Cleavage through a sheet of Y on Al sites in the (111) plane of Al [Fm-3m, #225] (yttrium sheet concentration 3.63/nm², equivalent to 1 in every 4 primitive planar cells, neutral supercell, split at an interlayer distance of 2.30 Å) was studied in r²SCAN, where its traction (at a rigid opening of 0.25 Å) equals 9.73 GPa, its traction (at a rigid opening of 0.45 Å) equals 12.3 GPa, its traction (at a rigid opening of 0.51 Å) equals 12.4 GPa, its traction (at a rigid opening of 0.65 Å) equals 12.0 GPa, its traction (at a rigid opening of 0.9 Å) equals 10.2 GPa and its traction (at a rigid opening of 1.4 Å) equals 6.26 GPa.

Within r²SCAN, cleavage on the (101) plane of TiSi2 [Fddd, #70] (C54, lattice parameters b < a < c, cleaved between adjacent Si planes spaced 1.03 Å apart) is found to have a traction (at a rigid opening of 0.15 Å) of 15.2 GPa, a traction (at a rigid opening of 0.3 Å) of 24.9 GPa, a traction (at a rigid opening of 0.45 Å) of 30.1 GPa, a traction (at a rigid opening of 0.6 Å) of 31.8 GPa, a traction (at a rigid opening of 0.8 Å) of 30.4 GPa and a traction (at a rigid opening of 1.05 Å) of 25.2 GPa.

Within r²SCAN, cleavage through a sheet of interstitial H in the (10-10) plane of Si3N4 [P6_3/m, #176] (isostructural with β-Si3N4, 1 hydrogen per primitive planar cell (4.53 per nm²), uncharged cell, split between atomic planes separated by 1.24 Å to expose silicon on each side) is found to have a traction (at a rigid opening of 0.25 Å) of 45.9 GPa, a traction (at a rigid opening of 0.4 Å) of 50.9 GPa, a traction (at a rigid opening of 0.45 Å) of 50.6 GPa, a traction (at a rigid opening of 0.65 Å) of 44.8 GPa, a traction (at a rigid opening of 0.9 Å) of 33.0 GPa and a traction (at a rigid opening of 1.4 Å) of 13.7 GPa.

Cleavage on the (100) plane of Cu [Fm-3m] (cut between atomic planes 1.79 Å apart) was studied in r²SCAN, where its traction (at a rigid opening of 1.4 Å) equals 12.9 GPa, its traction (at a rigid opening of 1.9 Å) equals 7.06 GPa, its traction (at a rigid opening of 2.6 Å) equals 2.86 GPa and its traction (at a rigid opening of 3.6 Å) equals 0.67 GPa.

Cleavage on the (210) plane of NaCl [Fm-3m, #225] (sodium and chlorine in the top layer of each fracture surface, split between planes spaced 1.25 Å apart) was studied in r²SCAN, where its traction (at a rigid opening of 0.15 Å) equals 2.29 GPa, its traction (at a rigid opening of 0.3 Å) equals 3.49 GPa, its traction (at a rigid opening of 0.45 Å) equals 4.07 GPa, its traction (at a rigid opening of 0.56 Å) equals 4.03 GPa, its traction (at a rigid opening of 0.6 Å) equals 4.16 GPa and its traction (at a rigid opening of 0.8 Å) equals 3.93 GPa.

Within r²SCAN, cleavage through a sheet of Mg on Ru sites in the (0001) plane of Ru [P6_3/mmc, #194] (magnesium sheet concentration 3.95/nm², equivalent to 1 in every 4 primitive planar cells, neutral supercell, split at an interlayer distance of 2.13 Å) is found to have a traction (at a rigid opening of 0.25 Å) of 28.0 GPa, a traction (at a rigid opening of 0.45 Å) of 33.9 GPa, a traction (at a rigid opening of 0.54 Å) of 34.4 GPa, a traction (at a rigid opening of 0.65 Å) of 33.9 GPa, a traction (at a rigid opening of 0.9 Å) of 30.0 GPa and a traction (at a rigid opening of 1.4 Å) of 18.9 GPa.

Cleavage on the (110) plane of InSb [F-43m, #216] (indium and antimony in the top layer of each fracture surface, split between planes spaced 2.32 Å apart) was studied in r²SCAN, where its traction (at a rigid opening of 0.15 Å) equals 4.46 GPa, its traction (at a rigid opening of 0.3 Å) equals 7.28 GPa, its traction (at a rigid opening of 0.45 Å) equals 8.86 GPa, its traction (at a rigid opening of 0.6 Å) equals 9.53 GPa, its traction (at a rigid opening of 0.69 Å) equals 9.64 GPa and its traction (at a rigid opening of 0.8 Å) equals 9.49 GPa.

Cleavage on the (211) plane of NbC [Fm-3m, #225] (a cut that shares one atomic plane's atoms between the two sides, with C outermost on one side and Nb on the other) was studied in r²SCAN (remark: r2SCAN probably overstates the clean faces' magnetism; this cut was chosen for its relaxed work, and a flat one may break fewer bonds), where its traction (at a rigid opening of 0.15 Å) equals 26.5 GPa, its traction (at a rigid opening of 0.3 Å) equals 42.7 GPa, its traction (at a rigid opening of 0.45 Å) equals 51.0 GPa, its traction (at a rigid opening of 0.6 Å) equals 53.6 GPa, its traction (at a rigid opening of 0.8 Å) equals 51.4 GPa and its traction (at a rigid opening of 1.05 Å) equals 44.0 GPa.

Cleavage on the (110) plane of AuAl2 [Fm-3m, #225] (fluorite structure, cleaved between atomic layers 2.12 Å apart, both surfaces terminated by Au and Al) was studied in r²SCAN, where its traction (at a rigid opening of 0.15 Å) equals 9.47 GPa, its traction (at a rigid opening of 0.3 Å) equals 15.2 GPa, its traction (at a rigid opening of 0.45 Å) equals 18.0 GPa, its traction (at a rigid opening of 0.6 Å) equals 18.8 GPa, its traction (at a rigid opening of 0.8 Å) equals 18.2 GPa and its traction (at a rigid opening of 1.05 Å) equals 15.7 GPa.

Within r²SCAN, cleavage on the (10-10) plane of WC [P-6m2, #187] (WC-type, cleaved between atomic layers 1.68 Å apart to give C- and W-terminated surfaces) is found to have a traction (at a rigid opening of 1.05 Å) of 49.0 GPa, a traction (at a rigid opening of 1.4 Å) of 31.1 GPa, a traction (at a rigid opening of 1.9 Å) of 11.0 GPa, a traction (at a rigid opening of 2.6 Å) of 2.18 GPa and a traction (at a rigid opening of 3.6 Å) of 0.51 GPa.

Within GGA-PBEsol, cleavage on the (10-10) plane of Co [P6_3/mmc, #194] (cleaved between atomic layers spaced 1.42 Å apart) is found to have a traction (at a rigid opening of 1.05 Å) of 27.0 GPa, a traction (at a rigid opening of 1.4 Å) of 19.3 GPa, a traction (at a rigid opening of 1.9 Å) of 10.8 GPa, a traction (at a rigid opening of 2.6 Å) of 4.11 GPa and a traction (at a rigid opening of 3.6 Å) of 0.65 GPa.

Within r²SCAN, cleavage on the (11-20) plane of Al2O3 [R-3c, #167] (corundum lattice, split between atomic layers spaced by 0.54 Å, exposing oxygen on each side) is found to have a traction (at a rigid opening of 0.15 Å) of 32.0 GPa, a traction (at a rigid opening of 0.3 Å) of 46.1 GPa, a traction (at a rigid opening of 0.45 Å) of 49.7 GPa, a traction (at a rigid opening of 0.6 Å) of 47.5 GPa, a traction (at a rigid opening of 0.8 Å) of 40.6 GPa and a traction (at a rigid opening of 1.05 Å) of 30.2 GPa.

Within r²SCAN, cleavage on the (001) plane of TaAl3 [I4/mmm, #139] (D022 structure, cut between atomic planes 2.12 Å apart, with Al outermost on one side and Ta and Al on the other) is found to have a traction (at a rigid opening of 1.05 Å) of 25.9 GPa, a traction (at a rigid opening of 1.4 Å) of 18.5 GPa, a traction (at a rigid opening of 1.9 Å) of 9.46 GPa, a traction (at a rigid opening of 2.6 Å) of 3.19 GPa and a traction (at a rigid opening of 3.6 Å) of 0.73 GPa.

Within r²SCAN, cleavage through a sheet of Ti on Si sites in the (111) plane of Si [Fd-3m, #227] (titanium sheet concentration 1.95/nm², equivalent to 1 in every 4 primitive planar cells, neutral supercell, split at an interlayer distance of 2.36 Å) is found to have a traction (at a rigid opening of 2.2 Å) of 2.63 GPa.

Cleavage through a sheet of Ga on Al sites in the (10-10) plane of AlN [P63mc] (wurtzite structure, 1.62 Ga per nm² or 1 per 4 primitive cells of the plane, neutral cell, cut between atomic planes 1.79 Å apart, with Al and N outermost on both sides) was studied in r²SCAN, where its traction (at a rigid opening of 0.25 Å) equals 37.8 GPa, its traction (at a rigid opening of 0.45 Å) equals 44.1 GPa, its traction (at a rigid opening of 0.65 Å) equals 41.7 GPa, its traction (at a rigid opening of 0.9 Å) equals 34.4 GPa, its traction (at a rigid opening of 1.4 Å) equals 19.1 GPa and its traction (at a rigid opening of 2.2 Å) equals 6.04 GPa.

Within r²SCAN, cleavage on the (211) plane of Ir [Fm-3m, #225] (cleaved between atomic layers spaced 0.78 Å apart) is found to have a traction (at a rigid opening of 1.4 Å) of 22.4 GPa, a traction (at a rigid opening of 1.9 Å) of 13.4 GPa, a traction (at a rigid opening of 2.6 Å) of 5.62 GPa and a traction (at a rigid opening of 3.6 Å) of 1.40 GPa.

Cleavage on the (111) plane of RhAl [Pm-3m, #221] (complementary Al- and Rh-terminated surfaces, initial interplanar distance 0.86 Å at the cleavage plane) was studied in r²SCAN, where its traction (at a rigid opening of 0.15 Å) equals 16.6 GPa, its traction (at a rigid opening of 0.3 Å) equals 25.5 GPa, its traction (at a rigid opening of 0.45 Å) equals 29.5 GPa, its traction (at a rigid opening of 0.6 Å) equals 30.7 GPa, its traction (at a rigid opening of 0.8 Å) equals 29.7 GPa and its traction (at a rigid opening of 1.05 Å) equals 26.3 GPa.

Within r²SCAN, cleavage on the (110) plane of Nb [Im-3m, #229] (cleaved between atomic layers spaced 2.34 Å apart) is found to have a traction (at a rigid opening of 0.15 Å) of 9.04 GPa, a traction (at a rigid opening of 0.3 Å) of 16.8 GPa, a traction (at a rigid opening of 0.45 Å) of 21.9 GPa, a traction (at a rigid opening of 0.6 Å) of 24.6 GPa, a traction (at a rigid opening of 0.8 Å) of 25.4 GPa and a traction (at a rigid opening of 1.05 Å) of 23.7 GPa.

Cleavage on the (211) plane of CaF2 [Fm-3m] (fluorite-type structure, cut between atomic planes 1.11 Å apart, with Ca and F outermost on both sides) was studied in r²SCAN, where its traction (at a rigid opening of 0.15 Å) equals 7.86 GPa, its traction (at a rigid opening of 0.3 Å) equals 12.0 GPa, its traction (at a rigid opening of 0.45 Å) equals 14.0 GPa, its traction (at a rigid opening of 0.6 Å) equals 14.6 GPa, its traction (at a rigid opening of 0.8 Å) equals 14.2 GPa and its traction (at a rigid opening of 1.05 Å) equals 12.7 GPa.

Cleavage through a sheet of Cu on Fe sites in the (110) plane of Fe [Im-3m, #229] (copper sheet concentration 4.55/nm², equivalent to 1 in every 4 primitive planar cells, neutral supercell, split at an interlayer distance of 1.97 Å) was studied in GGA-PBEsol, where its traction (at a rigid opening of 2.2 Å) equals 6.89 GPa.

Cleavage on the (01-12) plane of SiC [P6_3mc, #186] (4H structure, cleaved so that each side keeps part of one atomic plane, leaving C outermost on both) was studied in r²SCAN (remark: this cut was chosen for its relaxed work, and a flat one may break fewer bonds), where its traction (at a rigid opening of 1.05 Å) equals 52.1 GPa, its traction (at a rigid opening of 1.4 Å) equals 32.5 GPa, its traction (at a rigid opening of 1.9 Å) equals 10.6 GPa, its traction (at a rigid opening of 2.6 Å) equals 2.58 GPa and its traction (at a rigid opening of 3.6 Å) equals 0.47 GPa.

Within r²SCAN, cleavage on the (111) plane of CdTe [F-43m, #216] (complementary Cd- and Te-terminated surfaces, initial interplanar distance 2.84 Å at the cleavage plane) is found to have a traction (at a rigid opening of 0.15 Å) of 4.24 GPa, a traction (at a rigid opening of 0.3 Å) of 6.54 GPa, a traction (at a rigid opening of 0.45 Å) of 7.64 GPa, a traction (at a rigid opening of 0.6 Å) of 8.01 GPa, a traction (at a rigid opening of 0.64 Å) of 8.02 GPa and a traction (at a rigid opening of 0.8 Å) of 7.84 GPa.

Within r²SCAN, cleavage through a sheet of As on Rh sites in the (111) plane of Rh [Fm-3m, #225] (arsenic sheet concentration 4.0/nm², equivalent to 1 in every 4 primitive planar cells, neutral supercell, split at an interlayer distance of 2.19 Å) is found to have a traction (at a rigid opening of 0.25 Å) of 24.4 GPa, a traction (at a rigid opening of 0.45 Å) of 28.4 GPa, a traction (at a rigid opening of 0.65 Å) of 26.6 GPa, a traction (at a rigid opening of 0.9 Å) of 21.7 GPa, a traction (at a rigid opening of 1.4 Å) of 12.3 GPa and a traction (at a rigid opening of 2.2 Å) of 4.07 GPa.

Cleavage on the (210) plane of RuAl [Pm-3m, #221] (complementary Ru- and Al-terminated surfaces, initial interplanar distance 0.67 Å at the cleavage plane) was studied in r²SCAN (remark: r2SCAN probably overstates the clean faces' magnetism), where its traction (at a rigid opening of 0.15 Å) equals 18.2 GPa, its traction (at a rigid opening of 0.3 Å) equals 29.0 GPa, its traction (at a rigid opening of 0.45 Å) equals 34.3 GPa, its traction (at a rigid opening of 0.6 Å) equals 36.0 GPa, its traction (at a rigid opening of 0.8 Å) equals 33.9 GPa and its traction (at a rigid opening of 1.05 Å) equals 29.0 GPa.